Computed values

| compound | symmetry | case | method | remark | result |
|---|---|---|---|---|---|
| orthorhombic In3AlNP3 | Amm2, No. 38 | - | SevenNet-0 (machine-learned potential) | - | shear modulus (Hill average) 17.42 GPa; Young's modulus (Hill average) 48.14 GPa; Poisson's ratio (Hill average) 0.382; Vickers hardness (empirical estimate) 2.630 GPa; longitudinal speed of sound in a polycrystal 4.480 km/s; transverse speed of sound in a polycrystal 1.958 km/s |
| AgCu2PTe4 | Aem2 | - | PET-OMat-S (machine-learned potential) | - | shear modulus (Hill average) 13.89 GPa; Young's modulus (Hill average) 37.91 GPa; highest zone-centre vibration of the computed cell 272.4 cm⁻¹; energy relative to the I-42m order 52.26 meV/atom; Poisson's ratio (Hill average) 0.364; longitudinal speed of sound in a polycrystal 3.338 km/s |
| rhombohedral TlSbF6 (thallium hexafluoroantimonate) | R-3m, No. 166 | started as R-3m | r2SCAN | - | shear modulus (Hill average) 8.40 GPa; Young's modulus (Hill average) 22.53 GPa; elastic constant C11 44.68 GPa; elastic constant C12 20.73 GPa; elastic constant C13 10.84 GPa |
| triclinic NS2 | P-1, No. 2 | at 4.5 GPa | rVV10 | - | shear modulus (Hill average) 23.27 GPa; Young's modulus (Hill average) 61.22 GPa; Poisson's ratio (Hill average) 0.315 |
| hexagonal Mo3Co2Ni | P-6m2, No. 187 | - | PET-OMat-S (machine-learned potential) | doubtful: the cell is unstable against strain in DFT | shear modulus (Hill average) 34.49 GPa; Young's modulus (Hill average) 98.39 GPa; elastic constant C11 266.4 GPa; elastic constant C12 256.1 GPa; elastic constant C13 149.9 GPa; elastic constant C33 355.9 GPa |
| LuTaO4 | Cmc21 | - | MACE-MPA-0 (machine-learned potential) | - | shear modulus (Hill average) 63.27 GPa; Young's modulus (Hill average) 163.9 GPa; Poisson's ratio (Hill average) 0.295; longitudinal speed of sound in a polycrystal 5.007 km/s; transverse speed of sound in a polycrystal 2.698 km/s; elastic Debye temperature 377.8 K |
| triclinic ScBiS3 | P-1, No. 2 | P-1 order with 75% unlike pairs | PET-OMat-S (machine-learned potential) | - | shear modulus (Hill average) 19.28 GPa; Young's modulus (Hill average) 49.27 GPa; highest zone-centre vibration of the computed cell 314.1 cm⁻¹; energy relative to the P21/m order 39.80 meV/atom; Poisson's ratio (Hill average) 0.278; longitudinal speed of sound in a polycrystal 3.701 km/s |
| orthorhombic WCu6Ti5 | Cmmm, No. 65 | - | PET-OMat-S (machine-learned potential) | - | shear modulus (Hill average) 23.72 GPa; Young's modulus (Hill average) 67.22 GPa; Poisson's ratio (Hill average) 0.417; longitudinal speed of sound in a polycrystal 4.650 km/s; transverse speed of sound in a polycrystal 1.754 km/s; elastic Debye temperature 243.3 K |